Simulation summary

Sc on Hf's site next to W on Hf's site in monoclinic HfO2 (space group P21/c) (charge -1, spin 1, about C1 symmetry, nucleus: Hf with 7 O at 2.05 to 2.25 Å, 3.41 Å from the atom with the most spin) was studied in DD-PBE0 on HSE06 geometries (remark: hardly checked against measurements for such a metal; the isotropic part lacks core polarization), where its ¹⁷⁷Hf Fermi contact hyperfine interaction equals 8.55 MHz and its ¹⁷⁷Hf anisotropic hyperfine parameter b (A∥ = a + 2b) equals 0.26 MHz.
Within r2SCAN on HSE06 geometries, a Ti dopant on a Hf site in zircon-type HfSiO4 (charge -2, spin 1, about Cs symmetry, nucleus: Hf with 8 O at 2.06 to 2.36 Å, 3.51 Å from the atom with the most spin) (remark: hardly checked against measurements for such a metal; the isotropic part lacks core polarization) is found to have a ¹⁷⁷Hf Fermi contact hyperfine interaction of 4.69 MHz and a ¹⁷⁷Hf anisotropic hyperfine parameter b (A∥ = a + 2b) of -0.14 MHz.
Al on Zr's site next to Si on Hf's site in HfZrO4 (space group Pc) (polar orthorhombic phase, Hf and Zr in alternate (001) planes, charge 0, spin 1/2, about C1 symmetry, nucleus: Hf with 7 O at 2.00 to 2.74 Å, 2.74 Å from the atom with the most spin) was studied in DD-PBE0 on HSE06 geometries (remark: a lower, rearranged state exists; the isotropic part lacks core polarization), where its ¹⁷⁷Hf Fermi contact hyperfine interaction equals -4.88 MHz and its ¹⁷⁷Hf anisotropic hyperfine parameter b (A∥ = a + 2b) equals 0.17 MHz.